DFT results

| formula | theory | remark | reaction energy with each species adsorbed separately [eV] |
|---|---|---|---|
| bond scission of adsorbed Rh(CH2CHCH2)3 that gives Rh(CH2CHCH2)2(CH2CHCH)* and H* on rhodium (100) | rev-vdW-DF2 | this method puts whole depositions too far uphill; a bond is so stretched that an adsorbate may be little more than its pieces | -0.49 |